crystal; case; functional; remark; relaxation volume [Å³]; local moment on the solute [μB]; change in the total moment from the defect [μB]; slope of the formation energy with tensile biaxial strain in the (001) plane [meV/%]; slope of the formation energy with tensile strain under uniaxial stress along [100] [meV/%]
tetragonal moly disilicide; Co substituting for Mo; PBEsol; not checked against measurements; -3.8; 0.5; 0.7; 66; 24